DFT results

When cadmium incorporated on the indium sublattice in B1 indium mononitride (on 1 of 16 sublattice sites) is calculated with rev-vdW-DF2 (remark: doubtful: it includes the strain energy of another functional's geometry), the substitution energy E_sub is 1.3 eV.
When neptunium diarsenide (NpAs2) (space group P4/nmm) is calculated with OFR2, the net magnetization is 1.0 Bohr magnetons per atom.